Calculated properties

Si(001)-(2×1):H with rebonded SB steps, reaction Si2H6(g) + H* → SiH3* + SiH4(g) (exchange with a surface group; the molecule's Si atom gives one of its own H atoms to the leaving group, and takes the surface's) at a surface Si atom that is rebonded to a step, periodic surface cell, 4.73 nm² by transition-state theory on r2SCAN+rVV10 (remark: not checked against measurements) -> lg(k/s⁻¹), adsorbed state → TS, at 800 °C 4.4, lg(k/s⁻¹), adsorbed state → TS, at 1000 °C 5.7